- ScAlO3 (P21/m), (010) surface, 6.5 Å film: HSE06 calculated E_g^dir 5.117 eV
- Ga2 Se3 Te1 Zn1 (No. 5): HSE06 effective mass of electrons 0.18 m_e
- Cu1 Mg1 P1 (No. 194), indium at the magnesium position, 1 in 24: r2SCAN density of states within about 0.4 eV of the Fermi energy 0.102 states/eV per atom
- Al3 Fe2 Mn1, thin (101)-oriented layer, about 8 Å thick ({310} on the underlying cubic axes), with In for the outermost Al: PBEsol (remark: doubtful) spin polarization near E_F -52.58 %
- Ga1 Mg2 (0001) (No. 194), 14.4 Å film: PBEsol+D3(BJ) (remark: doubtful: it includes the strain energy of another functional's geometry) surface formation energy 0.9 J/m^2
- Fe1 La2 Li1 O6 (No. 148), rhodium at the iron position, 1 in 4: r2SCAN+rVV10 (remark: not the ground state) net spin magnetisation per cell 11 μB, largest atomic spin magnetic moment 2.444 μB
- Sc3PdNi2 (P4/mmm): WC (remark: doubtful: it includes the strain energy of another functional's geometry) formation energy from the elements -0.6 eV per atom
- Cu1 Pt5 (100) (No. 12), 11.6 Å film: r2SCAN density of states within about 0.2 eV of the Fermi energy 1.189 states/eV per atom
- GaAl2In3P3Sb3 (Pmm2): TM atomic volume 27 Å³ per atom
- Cu2 La1 Lu1 O6 (No. 155): PBEsol+DMFT largest screened d-shell local moment in the paramagnetic phase 0.105 μB, largest instantaneous d-shell magnetic moment 0.943 μB, ratio of the quasiparticle effective mass to the band mass 1.318
- rubidium aluminate (RbAlO2) (No. 122): rMS-RPBEl directionally averaged hole effective mass (harmonic mean) 1.857 m_e
- Al1 Ga1 N2 (100) (No. 29), 10.9 Å film: HSE06@PBE calculated energy band gap 3.4 eV